* GaAs [F-43m, #216], As-site O at the 30° Ga-core Shockley partial, Burgers vector 1/6⟨112⟩, line along ⟨110⟩, glide plane (111), core structure: glide set, with its core atoms paired along the line, one defect per 16.0 Å of line: r²SCAN (remark: this method missed its lab check in Si; includes the potential of a charged line, which depends on the cell) E_b to the dislocation (E_b > 0 attractive), E_F − E_VBM = 0.18 eV 0.95 eV, E_b to the dislocation (E_b > 0 attractive), E_F − E_VBM = 0.88 eV 0.82 eV
* W [Im-3m, #229], S_i at the 71° mixed 1/2⟨111⟩ dislocation, Burgers vector 1/2⟨111⟩, line along ⟨111⟩, glide plane (110), one defect per 8.2 Å of line: r2SCAN on PBEsol geometries (remark: this method missed its lab check) binding energy to the dislocation (positive = attractive) 6.31 eV